Calculated properties

According to GGA-PBEsol, TaZr2C2 (P-3m1, #164) has a logarithmic average phonon frequency ω_log of 20.9 meV, a λ_L (clean limit) of 57 nm, an intrinsic coherence length ξ_0 of 2309 nm and a λ⟨ω²⟩ of 452 meV².
According to HSE06 hybrid DFT, berthierite (FeSb2S4) has a computed bandgap of 1.75 eV.
At the r2SCAN meta-GGA level, ZnCu2SiTe2S2 (C2, #5) shows a BTE-calculated LTC along the a axis at 300 K using r2SCAN of 6.00 W/mK, a r2SCAN lattice thermal conductivity κ_L in the b direction at 300 K from the phonon Boltzmann equation of 5.89 W/mK, a lattice thermal conductivity κ_L in the c direction at 300 K from the phonon BTE with the r2SCAN functional of 6.03 W/mK, a phonon mean free path at which the normalized cumulative κ_L reaches 0.5 (BTE with r2SCAN, T = 300 K) of 118.3 nm, a Tr(κ_L)/3 of the isotopically pure material at 300 K (BTE, r2SCAN functional) of 6.03 W/mK and a Γ_4ph/Γ_total of heat-carrying phonons at 300 K (r2SCAN, BTE) of 11.3 %.
According to r2SCAN meta-GGA, Ag2InGaTe4 (I-4) has a BTE-calculated LTC along the a axis at 300 K using r2SCAN of 1.73 W/mK, a r2SCAN lattice thermal conductivity κ_L in the b direction at 300 K from the phonon Boltzmann equation of 1.73 W/mK, a lattice thermal conductivity κ_L in the c direction at 300 K from the phonon BTE with the r2SCAN functional of 1.64 W/mK, a phonon mean free path at which the normalized cumulative κ_L reaches 0.5 (BTE with r2SCAN, T = 300 K) of 106.4 nm, a Tr(κ_L)/3 of the isotopically pure material at 300 K (BTE, r2SCAN functional) of 1.70 W/mK and a Γ_4ph/Γ_total of heat-carrying phonons at 300 K (r2SCAN, BTE) of 24.5 %.
At the r2SCAN meta-GGA level, MoPt2 (Immm) shows a net magnetization of 0.00 μB per atom.
At the r2SCAN meta-GGA level, AlIr4Sc3 (Pmmm, #47) shows a theoretical density of 12.27 g/cc, a decomposition energy ΔE_d (compound minus competing phases) of 26 meV/atom, a cohesive energy E_c of 6.60 eV atom⁻¹ and a DOS at the Fermi level of 0.09 per eV per atom.
According to r2SCAN meta-GGA, Ca5ZnO6 (C2/m) has a modulus of elasticity in shear of 70 GPa and a modulus of elasticity of 176 GPa.
According to phonons at Γ and the response to a field (r2SCAN), chalcopyrite-type NaPN2 has a static dielectric constant used in AMSET of 9.3 and an effective phonon energy for polar optical scattering of 67 meV.
According to r2SCAN meta-GGA, Cu2InAlSe3S (P1) has a computed bandgap of 0.80 eV.
At the G0W0 from r2SCAN level, HfZrN2 (R-3m) shows a G0W0 quasiparticle lifetime of electrons 2 eV above the Fermi level of 7.5 fs, an inelastic mean free path (IMFP) of 2 eV electrons from G₀W₀ of 6.6 nm, an inelastic mean free path (IMFP) of 5 eV electrons from G₀W₀ of 1.0 nm, a G0W0 hole lifetime at 2 eV of 5.8 fs and a hot-hole inelastic mean free path λ_h at 2 eV from one-shot GW of 5.6 nm.
According to r2SCAN+rVV10, the (110) surface of Ag2In2TeSe3 (C2) has an E_surf of 0.44 J/m².
At the r2SCAN meta-GGA level, Zr2Nb2Rh (I4/mmm) shows a mean atomic volume of 18.7 Å³ per atom.
According to MPB, on r2SCAN with the gap of HSE06, AgZn2GaS4 (I-42m) has a shortest wavelength with anomalous dispersion in a waveguide of 734 nm.
According to r2SCAN meta-GGA, Pd (Fm-3m) has a computed bandgap of 0.00 eV. In the lab, Pd (Fm-3m) shows a band gap of 0 eV (a metal, no gap).
According to HSE06 hybrid DFT, RbPO3 (P2_1/c, #14) has a HSE06 hole complexity factor of 1.0, a smallest principal hole effective mass (HSE06) of 8.59 mₑ, a HSE06 hole effective mass along the heaviest direction of 49.78 mₑ, a smallest HSE06-calculated vertical energy distance from the hole band to the next band near the VB edge of 0.00 eV, an assured N_v*K* for holes (HSE06) of 1.0 and an assured m*_DOS,h (HSE06) of 9.60 mₑ.
According to r2SCAN meta-GGA, CrZnO4 (Cmcm, #63) has a theoretical density of 4.21 g/cc, a decomposition energy ΔE_d (compound minus competing phases) of -44 meV/atom and a cohesive energy E_c of 4.49 eV atom⁻¹.
At the r2SCAN meta-GGA level, the (111) facet of InMg16Sr2 (Cm, #8) shows an E_surf of 0.73 J/m².
According to r2SCAN+rVV10, the (110) facet of Zn6Rh (Cmmm, #65) has an E_vac − E_F of 4.25 eV.
According to r2SCAN meta-GGA, SrB2S4 (P2_1/c, #14) has a net magnetization of 0.00 μB per atom.
According to r2SCAN meta-GGA, the (111) facet of Al4PdTi3 (P4/mmm, #123) has an E_surf of 1.86 J/m².
According to r2SCAN meta-GGA, the (100) facet of Au2Y5Si2 (Cmce, #64) has an E_vac − E_F of 3.98 eV.
At the TASK level, VMg2N3 (Cmc2_1, #36) shows an excess of the minimum direct energy gap over E_g (DFT, TASK functional) of 0.32 eV.
At the HSE06 with independent particles, at long wavelengths level, Ta2O5 (Pmmn, #59) (wavelength: 589) shows a static refractive index (HSE06, independent-particle approximation) of 2.02 and a static birefringence Δn (HSE06, IPA) of 0.234. When Ta2O5 (phase not stated) is measured, the refractive index is 2.27 (at 488 nm).
At the r2SCAN meta-GGA level, the (010) surface of Hf2Zr2C3 (C2/c) shows an E_surf of 2.42 J/m².
At the r2SCAN meta-GGA level, HfBeTe (P4/nmm, #129) shows a theoretical density of 7.89 g/cc, a decomposition energy ΔE_d (compound minus competing phases) of 599 meV/atom, a cohesive energy E_c of 4.20 eV atom⁻¹ and a DOS at the Fermi level of 0.49 per eV per atom.
At the r2SCAN+rVV10 level, the (120) facet of Na5AsSe4Br2 (Amm2, #38) shows an E_surf of 0.28 J/m².
At the HSE06 with spin-orbit coupling level, AuCsTe (Pmma, #51) shows a signed inversion gap at the HSE06 level (positive if normal, negative if inverted) of 1.69 eV, a bandgap calculated using HSE06 with SOC of 1.69 eV and a HSE06 topological band gap of 0.00 eV.
At the r2SCAN+rVV10 level, ZnBaSbF (P4/nmm, #129) shows a bulk modulus K of 49 GPa.
At the r2SCAN+rVV10 level, AgBe2AlTe4 (I-42m) shows a BTE-calculated LTC along the a axis at 300 K using r2SCAN of 7.20 W/mK, a r2SCAN lattice thermal conductivity κ_L in the b direction at 300 K from the phonon Boltzmann equation of 7.20 W/mK, a lattice thermal conductivity κ_L in the c direction at 300 K from the phonon BTE with the r2SCAN functional of 5.86 W/mK, a phonon mean free path at which the normalized cumulative κ_L reaches 0.5 (BTE with r2SCAN, T = 300 K) of 124.8 nm, a Tr(κ_L)/3 of the isotopically pure material at 300 K (BTE, r2SCAN functional) of 6.92 W/mK and a Γ_4ph/Γ_total of heat-carrying phonons at 300 K (r2SCAN, BTE) of 14.0 %.
According to r2SCAN meta-GGA, the (10-12) facet of Mn2Nb Laves phase has an E_surf of 2.47 J/m².
At the HSE06 hybrid DFT level, InAsS (Pnma, #62) shows a computed bandgap of 1.58 eV.
At the Boltzmann equation in r2SCAN+rVV10 level, Sn2Hg2Sb3P (C2, #5) shows a relative coherence contribution to the lattice thermal conductivity at 300 K (BTE, r2SCAN) of 7.62 % and a r2SCAN+vdW average phonon linewidth-to-frequency ratio at 300 K of 3.1 %.